First-principles data

polar orthorhombic (Pca21) ZrO2 with Nd on 6.25% of the cation sites and compensating vacancies on 1.56% of the O sites, (001) film at -2% biaxial strain, one quasi-random Zr30Nd2O63 cell, uniform polarization reversal with oxygen crossing the cation planes, through Pbcm; r²SCAN (remark: not checked against measurements); polarization switching barrier 123.8 meV per formula unit; relative energy of the reversed state (initial state = 0, dopants not redistributed) 3.9 meV per formula unit; switched charge density along c divided by two (P$_{s}$) 65.4 μC cm⁻²
trigonal hafnium(IV) sulfide (#164), 1T, (0001)[$\bar{1}$100] shear, other stresses relaxed; r2SCAN+rVV10 (remark: the indices depend on the axes' setting, which may be turned 180° about c from the usual one); d(Hf–S) of the most stretched bond at shear strain γ = 0% 2.540 angstrom; d(Hf–S) of the most stretched bond at shear strain γ = 1.4% 2.540 angstrom; d(Hf–S) of the most stretched bond at shear strain γ = 3.5% 2.541 angstrom; d(Hf–S) of the most stretched bond at shear strain γ = 7% 2.541 angstrom; d(Hf–S) of the most stretched bond at shear strain γ = 10.5% 2.541 angstrom; d(Hf–S) of the most stretched bond at shear strain γ = 12.2% 2.541 angstrom
amorphous Na2Si2O5, reaction Si-O + HF → Si-F + H-O of one molecule with one Si-O bond, at one 1.64 Å bond picked as typical, with the attacked Si bonded to 4 O, and the leaving O to 2 Si at an angle of 130° to the bond, at the transition state; r2SCAN+rVV10 (remark: a learned potential made the glass; other bonds change too; the highest of 2 saddles); wavenumber of the imaginary mode with the remaining glass immobilised 264 cm⁻¹; d(Si–O) between the attacked and leaving atoms 1.81 angstrom; distance of the molecule's fluorine atom from the attacked silicon atom 1.97 angstrom; internuclear distance r from the transferred H to the F of the attacking molecule 1.56 angstrom; O(leaving)–H(transferred) distance 1.00 angstrom
gaseous WO2H(OiPr), name: hydrido(isopropoxo)dioxotungsten; CCSD(T)//ωB97X-D3(BJ) (remark: not checked against measurements); ionisation energy (vertical) 11.06 eV; adiabatic ionisation energy 10.55 eV; vertical electron affinity (VEA) 0.26 eV; electron affinity E(optimized neutral) − E(optimized anion) 1.12 eV; first VDE of the corresponding monoanion 2.00 eV
Ir(111)-(2×2)-O (θ = 1/4, fcc sites), Si atom (bonded to C and 3 Cl) of intact adsorbed SiMeCl3, adsorbate coverage of 0.98 per nm²; r2SCAN on r2SCAN+rVV10 geometries (remark: at best metastable, as a reacted form is lower); net Bader charge of the silicon atom in the ground state 2.83 e; Bader charge of Si with the core hole (hole charge included) 1.98 e; increase in the adsorbate's Bader electron population with the core hole (an overestimate of the charge transfer) 0.51
reaction [SiO(OH)$_{3}$]⁻ + C$_{6}$H$_{6}$O ⇌ [SiO(C$_{6}$H$_{5}$O)(OH)$_{2}$]⁻ + H$_{2}$O in aqueous solution, ligand, in any protonation state: phenolate; LC-ωPBE-D3(BJ)/SMD//B3LYP-D4 with no outer waters (remark: not checked against measurements, and ωB97M-V/SMD's mean absolute error on binding constants is 9.3 log units); log10 equilibrium constant (25 °C) -2.6
amorphous In-Ga-O with In:Ga = 1:5, O atom (neighbours Ga at 1.88 Å (which has 5 O), Ga at 1.90 Å (5 O), Ga at 1.97 Å (4 O); 2.43 Å from the defect) at interstitial H (charge -1; as H on metal; nearest metals Ga at 1.6 Å, Ga at 1.7 Å, Ga at 2.7 Å, Ga at 3.1 Å and Ga at 3.1 Å); r²SCAN (remark: such values missed their lab check; a learned potential made the glass; usually not the lowest form at this charge); nuclear quadrupole coupling constant C_Q of ¹⁷O 5.79 MHz; electric field gradient asymmetry parameter 0.42
NbAl3 (I4/mmm), N migration by the interstitial mechanism, in the slowest direction, along [001]; r2SCAN+rVV10 + harmonic transition-state theory on rescaled r2SCAN geometries and vibrations (remark: not checked against measurements); log₁₀ D (D in m²/s) at 100 °C -24.5; log₁₀ D (D in m²/s) at 400 °C -16.0; log₁₀ D (D in m²/s) at 800 °C -12.1; activation energy for diffusion from the Arrhenius slope at 400 °C 1.41 eV; log₁₀ of the diffusivity prefactor in m²/s at 400 °C -5.5
symmetric Σ7 (321)[$\bar{1}$11] tilt grain boundary in NiAl (CsCl structure) decorated with Co on Ni sites, 1.09 solute atoms/nm²; RPBE (remark: not checked against measurements); segregation energy at the most favorable site relative to the corresponding bulk NiAl site, negative if segregating -0.07 eV
hydroxylated α-Al2O3(0001), with 15.3 bridging OH per nm², ordered monolayer of the silanetriol C11H27NO3Si (O-H* + R-Si(OH)3 → O-Si(OH)2R* + H2O, R = 11-aminoundecyl), 5.11 molecules per nm², 1 per cell; rev-vdW-DF2 (remark: this kind of calculation missed its lab check; the silanes aren't cross-linked); height of the monolayer's topmost atom above that of the uncoated surface, excluding hydrogen atoms 17.3 angstrom
a shorted capacitor of wurtzite AlN (0001) between CoAl(110) electrodes, 8 cation planes thick, CsCl-type CoAl strained to fit the film, abrupt single-domain model, polarized from bottom to top, with one N vacancy in the outermost layer at the top interface, one per 42 Å², neutral cell, planes counted from the interface that the polarization points away from; r2SCAN+rVV10 (remark: not checked against measurements); Bader charge averaged over the cations in cation plane 1 2.39 e; Bader charge averaged over the cations in cation plane 2 2.40 e; Bader charge averaged over the cations in cation plane 3 2.40 e; Bader charge averaged over the cations in cation plane 4 2.40 e; Bader charge averaged over the cations in cation plane 5 2.40 e; Bader charge averaged over the cations in cation plane 6 2.40 e
hexagonal vanadium(III) nitride (#187), vacancy-assisted Hf migration, occupying the V lattice site, associated with a missing V atom; r²SCAN (remark: a structure wasn't relaxed in its final electronic state); net atomic charge of Hf from Bader analysis, lowest-energy state 2.03 e; magnetic moment of Hf in the lowest-energy state 0 μB; relaxation volume in the lowest-energy state 4.9 Å³; nearest hafnium-nitrogen separation in the lowest-energy state 2.09 angstrom